A substitutional Zr impurity at the Hf site (Zr(Hf)) (next to 2 C and 4 N) in Hf3C2N [I4/mmm] (1 in 15) was studied in MACE-MPA-0 (machine-learned potential), where its substitutional energy equals 0.31 eV.
A substitutional Cd impurity at the Al site (Cd(Al)) in chalcopyrite CuAlTe2 (1 in 8) was studied in DFT-LDA (remark: doubtful: it includes the strain energy of another functional's geometry), where its substitutional energy equals 0.69 eV.
A substitutional P impurity at the N site (P(N)) (site 1 of 2) in Ta3CN2 [Cm] (1 in 12) was studied in GGA-PBEsol, where its substitutional energy equals 2.81 eV.
Within GGA-PBEsol, Mg substituting for Cu in CuGaTe2 [R3m] (1 in 7) is found to have a substitutional energy of -0.84 eV.
A substitutional Ge impurity at the Si site (Ge(Si)) in V6GaSi [Pm-3] (1 in 4) was studied in PET-OMat-S (machine-learned potential), where its substitutional energy equals 0.53 eV.
A substitutional P impurity at the Se site (P(Se)) (site 3 of 3) in Zn6S2Se3Te [Pm] (1 in 6) was studied in DFT-LDA (remark: doubtful: it includes the strain energy of another functional's geometry), where its substitutional energy equals 1.52 eV.
Within SevenNet-0+D3(BJ) (machine-learned potential), O substituting for N (next to 3 Ge and 1 Zn) in ZnGeN2 [R3m] (1 in 14) is found to have a substitutional energy of -1.35 eV.
Within PET-MAD-S 1.6 (machine-learned potential), a substitutional Bi impurity at the Te site (Bi(Te)) (site 5 of 5) in In3GaGeTe5 [C2] (1 in 15) is found to have a substitutional energy of 0.74 eV.
Within GGA-PBEsol, a substitutional Ir impurity at the Pd site (Ir(Pd)) in CaPdBr6 [R-3] (1 in 4) (remark: doubtful: it includes the strain energy of another functional's geometry) is found to have a substitutional energy of 0.11 eV.
Within PBE+D3(BJ), a substitutional Sb impurity at the Mo site (Sb(Mo)) (site 1 of 3) in WMo3S5Se3 [Cm] (1 in 6) is found to have a substitutional energy of 5.23 eV.
Within r²SCAN, a substitutional Ta impurity at the Zr site (Ta(Zr)) in ZrMo2 Laves phase (1 in 8) is found to have a substitutional energy of 0.50 eV.
Within optB86b-vdW, Ge substituting for Al in LaAlO3 [Imma] (1 in 8) (remark: doubtful: it includes the strain energy of another functional's geometry) is found to have a substitutional energy of 6.41 eV.
A substitutional Ga impurity at the Cd site (Ga(Cd)) (next to 1 S and 3 Se) in Cd2SSe [P3m1] (1 in 18) was studied in GGA-PBEsol, where its substitutional energy equals 0.57 eV.
Within revPBE, Si substituting for N (site 2 of 4) in YSc4GaN6 [P2/m] (1 in 12) (remark: doubtful: it includes the strain energy of another functional's geometry) is found to have a substitutional energy of 4.18 eV.
Within AM05, B substituting for C in HfZr2CN2 [P-3m1] (1 in 4) (remark: doubtful: it includes the strain energy of another functional's geometry) is found to have a substitutional energy of 0.92 eV.
A substitutional As impurity at the Se site (As(Se)) (site 1 of 2) in Pt2SSe2Te [Pm] (1 in 8) was studied in r²SCAN (remark: doubtful: it includes the strain energy of another functional's geometry), where its substitutional energy equals 0.22 eV.